gaseous PH(OH), name: hydrido(hydroxo)phosphorus; binary-encounter-Bethe (BEB) theory on Hartree-Fock orbitals with an ωB97M-V threshold (remark: not checked against measurements); maximum total ionisation cross section by electron impact 5.62 Å²; electron energy at which the ionization cross section peaks 72 eV
substitutional In on one Si site 6.1 Å below the Si-terminated CoSi2(111) surface; BEEF-vdW on rescaled rev-vdW-DF2 geometries (remark: the same calculation in rev-vdW-DF2 missed its lab check on pure metals; the thin clean slab is slightly more stable with its upper planes slid); substitution energy E_sub with InH3 gas minus 3/2 H2 as the In reservoir and solid Si as the Si reservoir 0.07 eV
loss of I from Al(CH3CH(CH2)CH3)3I* to form Al(CH3CH(CH2)CH3)3* + I* on the Al3Sc(111) facet with a mixed aluminum–scandium top layer; harmonic transition-state theory on rev-vdW-DF2 (remark: this method missed its lab check on barriers; an adsorbate has partly split); log₁₀ of the forward rate constant k_f (s⁻¹) at 200 °C 10.6; log₁₀ of the forward rate constant k_f (s⁻¹) at 300 °C 11.0; log₁₀ of the forward rate constant k_f (s⁻¹) at 400 °C 11.2
Mo(110), with half a layer of O in threefold hollows (2×1), band of the symmetric Mo-O stretch of O bonded to three Mo (mixed with the motion of the slab's own bonds; 8 modes per cell), slab model with a cell area of 1.1 nm²; PBEsol (remark: not checked against measurements); IR intensity per cell from the dynamic dipole normal to the surface 34 km/mol
monoclinic IGZO (space group P2/m), Os dopant on a Ga site (Os_Ga), ordered cations, spin moment of 2 μB in the +3 charge state and 1 μB in the +2 charge state; r2SCAN + one-dimensional multiphonon theory with HSE06 coupling (remark: the carrier changes its orbital on the way; from an extrapolated curve; other routes probably dominate; such values missed their lab check badly, and real capture can be far faster); direct MPE electron capture cross section at 300 K (initial charge +3) 4.3e-16 cm²
gas-phase reaction Zr(OEt)4 + H2O → Zr(OH)(OEt)3 + EtOH; CCSD(T)//PBE0-D3(BJ) (remark: not checked against measurements; the saddle lies below the separated products; the reactants first form a complex; the barrier from the reactants' complex may be much higher); enthalpy of activation at 298 K (one step, relative to separated reactants) -10.0 kJ/mol
gas-phase dissociative ionization e⁻ + SiH3(CH2SiMe3) → SiH3 + CH2SiMe3⁺ (rearranged) + 2 e⁻; ωB97M-V//ωB97X-D3(BJ) (remark: not checked against measurements); minimum energy thermochemically required for the reaction at 0 K 10.16 eV
gas-phase dissociative electron attachment e⁻ + ZrCl(OMe) → ZrCl + OCH3⁻; ωB97M-V//ωB97X-D3(BJ) (remark: not checked against measurements; a ground state's spin is unsure); minimum energy thermochemically required for the reaction at 0 K 3.71 eV
Ni(EtCp)2 adsorbed on Ni-terminated δ-Ni2Si(100) (axes b < a < c) precovered with 22.9 Ni per nm², periodic surface cell of 1.57 square nanometres; RPBE//rev-vdW-DF2 (remark: the same calculation in rev-vdW-DF2 missed its lab check on clean surfaces); adsorption energy E_ads (negative = bound) -0.43 eV; adsorption energy relative to that on the clean surface (positive = destabilized) -0.09 eV
monoclinic (P21/c) ZrO2 with Te on 12.5% of the cation sites, stress-free, one quasi-random Zr28Te4O64 cell; LDA (remark: not checked against measurements); min(a_pc, b_pc, c_pc) 5.131 Å; pseudocubic lattice parameter b_pc, with a_pc ≤ b_pc ≤ c_pc 5.176 Å; length of the longest pseudocubic cell edge 5.318 Å
isolated Sr⁰–Bi⁰ atom pair, collision: head-on, energy: CM frame, electronic state: lowest found; scalar-relativistic MP2 (remark: not checked against measurements; lacks spin-orbit coupling, which matters here); turning-point distance for a collision energy of 3 eV 2.240 Å; turning-point distance for a collision energy of 10 eV 1.929 Å; turning-point distance for a collision energy of 30 eV 1.617 Å; turning-point distance for a collision energy of 100 eV 1.281 Å
near-interfacial H_i defect in an a-Al2O3/a-InGaZn4O7 stack, 0.8 Å deep in the amorphous Al2O3 measured from interface #1, number of bonds: 1 to O for charge +1 e, 1 to Ga for charge -1 e; TASK (remark: one site in one model; shallow levels aren't counted; includes a wider rearrangement of the stack); thermodynamically stable charge state with E_F at the valence band maximum of amorphous InGaZn4O7 1 e; stable charge q with the Fermi energy at the amorphous InGaZn4O7 conduction-band edge -1 e